Calculated properties

WMo3S6Se2 (P3m1), +4.5% biaxial strain in the (0001) plane, other dimensions held by DFT (r2SCAN) → theoretical VBM–CBM gap 0.00 eV
Al$_3$Te$_4$ (Fd$\bar{3}$m) by r2SCAN+D4 → theoretical VBM–CBM gap 0.00 eV
ZnSiN$_2$ (P3m1), external pressure of 3 GPa by GW (G0W0@PBE) → theoretical VBM–CBM gap 1.68 eV
MoW$_2$N$_3$ (P$\bar{6}$m2) by LAK → theoretical VBM–CBM gap 0.00 eV
ordered Al$_{2.5}$In$_{0.5}$N$_2$As (Cm), -1.2% [001] uniaxial strain by RPBE → theoretical VBM–CBM gap 0.00 eV
GaY$_3$N$_4$ (P3m1) by DFT-LDA → theoretical VBM–CBM gap 0.78 eV
ordered Ge$_{0.25}$Si$_{0.75}$ (P3m1), external pressure of 4 GPa by hybrid DFT (HSE06) → theoretical VBM–CBM gap 0.85 eV
AsTaF$_8$ (Cmmm), external pressure of 0.5 GPa by PBE+D3(BJ) → theoretical VBM–CBM gap 2.74 eV